Compound; Space group; System; Method; D(E) averaged from about 0.4 eV below to about 0.4 eV above E_F [states/eV per atom]
Sr2NiSi3; Pmm2; Cu substituting for Ni, 1 in 4; PBEsol; 0.408
Sc4CdGa11; P4/mmm; middle pair; LDA; 0.362
tetragonal SrCa2Ga2; I4/mmm, tetragonal; Ta_Sr center, on 1 of 5 sublattice sites; HSE06; 0.569
orthorhombic Y3AsS2; Immm, orthorhombic; -; HSE06; 0.322